copper(I) tetracyanoborate [P-43m, cubic], ε_biax = -2.4% in the (111) plane; r2SCAN meta-GGA; lowest optical phonon at the zone centre (negative if imaginary): 68.42 cm⁻¹; mean electronic relative permittivity: 3.157; long-wavelength refractive index (mean over directions): 1.777; birefringence (extraordinary less ordinary index): 0.041
LaAlCl6 [Fm-3m, cubic]; AM05; lowest optical phonon at the zone centre (negative if imaginary): -52.38 cm⁻¹